DFT results

CePtAl4Ge2 in R-3m, (10-14) surface, ending in Al over Al and Ge by r2SCAN meta-GGA → work function φ 3.9 eV
Mg2PdF8 in C2/m, (11-1) surface, ending in F over F by r2SCAN meta-GGA → offset of occupied surface levels above the VB edge 0.62 eV, isotropic part of the surface stress tensor (positive for tension) 0.4 N/m
copper scandium sulfide (CuScS2) in No. 156, H in an interstitial position (H_i) by DD-RSH-CAM → E(+1/-1) - E_VBM 1.38 eV, E_CBM - E(+1/-1) 0.89 eV
Y2HfIr3 intermetallic in No. 123, (0 0 1) surface plane, half a layer of Y termination above Ir by r2SCAN meta-GGA → work function φ 2.2 eV
strontium indium tantalum oxide (Sr2InTaO6) in No. 12, neutral vacancy on the O sublattice (VO), site 8j at 0.04 0.26 0.3, O-rich by r2SCAN meta-GGA → E_f 5.2 eV
Sr2CrN3 in P-1, S on N's site, site 2i at 0.13 0.35 0.74 by r2SCAN with HSE06 band edges → unpaired electron count at charge +1 0.00, unpaired electron count at charge 0 1
4H-SiC, Be–Cl complex (BeSi–ClC) by HSE06 hybrid DFT → binding energy of the complex for Fermi energy at the valence band edge (isolated defects minus complex) 3.03 eV, binding energy of the complex for Fermi energy at mid-gap (isolated defects minus complex) 4.51 eV, binding energy of the complex for Fermi energy at the conduction band edge (isolated defects minus complex) 2.11 eV, binding energy of the complex for neutral pair from neutral constituents (isolated defects minus complex) 6.95 eV
fluorite CaF2, La–vacancy complex (LaCa–VCa) by HSE06 hybrid DFT (remark: the host may rearrange around La_Ca–v_Ca(+2); a lower state of La_Ca–v_Ca(+2) may be missing) → μ_spin(q = +2) 1 μB
Si0.733Tc0.267C in F-43m, random alloy by r2SCAN meta-GGA → mixing energy per atom (ΔE_mix) 200.8 meV per atom, solid-solution interaction parameter W 2.054 eV per shared site, net spin magnetic moment per atom 0.06 μB/atom, density 4.46 g/cm^3, relative volume deviation from Vegard's law 1.1 %
hafnon (HfSiO4), Al–Y complex (AlSi–YHf) by r2SCAN meta-GGA → binding energy of the complex for Al_Si× + Y_Hf′ -> (Al_Si–Y_Hf)′ (isolated defects minus complex) -0.08 eV, binding energy of the complex for Al_Si′ + Y_Hf′ -> (Al_Si–Y_Hf)′′ (isolated defects minus complex) -0.46 eV
molybdenum carbide (Mo2C) in No. 162, neutral vacancy on the Mo sublattice (VMo), Mo-rich by r2SCAN meta-GGA → E_f (unrelaxed) 2.71 eV, change in total magnetic moment 0.0 μB
scandium chromium iridium oxide (Sc2CrIrO8) in No. 65, (0 1 0) surface plane, 2 O termination above Sc2CrIrO4 by r2SCAN meta-GGA → surface energy σ 0.7 J m-2